DFT results

crystal; case; theory; remark; stable charge across the gap of β-Ga2O3 [e]
interstitial H near the interface of non-crystalline SiO₂ on β-Ga₂O₃(010); 5.3 Å into the β-Ga2O3 from interface 2, bonded to 1 O at charge +1, bonded to 1 O at charge -1; DFT-r2SCAN; "one site in one model; shallow levels aren't counted"; 1